According to DFT (PBEsol), Ge5Si2C(11-20) (P3m1) (d_slab = 3.8 Å) has an average nearest-neighbor distance of 2.190 angstrom, a slab thickness between the outermost nuclei of 2.813 angstrom and a shortest interatomic distance of 1.833 angstrom. At the PET-MAD-S 1.6 (machine-learned potential) level, cesium potassium selenide (Cs3KSe6) (Cm) shows a mean atomic volume of 37.4 Å³ per atom. According to GW (G₀W₀@PBE), LaYAl2O6 (R32) has a calculated bandgap energy of 6.84 eV. At the DFT (PBEsol) level, an indium-for-germanium substitution (site 2 of 2) in a sheet of GeAsSe (1-in-8 replacement) shows a largest local spin magnetic moment μ_spin of 0.060 μ_B. At the SCAN level, the (11-20) surface of Ga2AlSb3 (P3m1) (8.8 Å film) shows a calculated bandgap energy of 0.79 eV. According to DFT (PBEsol), magnesium indium aluminum oxide (MgInAlO4) (R3m) has a cell length a of 3.281 angstrom and a unit cell dimension c of 25.15 angstrom. At the DFT (PBEsol) level, a sulfur-for-fluorine substitution in wurtzite LiF (1-in-18 replacement) shows a total spin moment m_s of the cell of 1 μ_B and a largest local spin magnetic moment μ_spin of 0.493 μ_B. According to HSE06@PBE, CsICl2(11-20) (R-3m) (d_slab = 12.0 Å) has a calculated min. direct gap of 3.452 eV. At the DFT (r2SCAN) level, the (10-10) surface of NiCuSb2 (P-3m1) (7.0 Å film) shows an average nearest-neighbor distance of 2.507 angstrom, a slab thickness between the outermost nuclei of 5.656 angstrom and a shortest interatomic distance of 2.456 angstrom. According to revPBE+D3(BJ), a neutral vacancy on the gallium sublattice (site 3 of 3) in indium gallium phosphide (InGa3P4) (R3m) (32-atom supercell, elemental reference states) (remark: doubtful: it includes the strain energy of another functional's geometry) has a formation energy E_f of 4.33 eV. According to TPSS, ZnCd2S2Se(1 0 0) (I-4m2) (d_slab = 6.1 Å) (remark: doubtful: it includes the strain energy of another functional's geometry) has a surface energy σ of 0.34 J m⁻². At the DFT (LDA) level, Li substituting for Be in BeO (P42/mnm) (1 in 16) (remark: doubtful: the moment doesn't fit the electron count, so bands are partly filled on this k-mesh) shows a total spin moment m_s of the cell of 0.569 μ_B and a largest local spin magnetic moment μ_spin of 0.077 μ_B.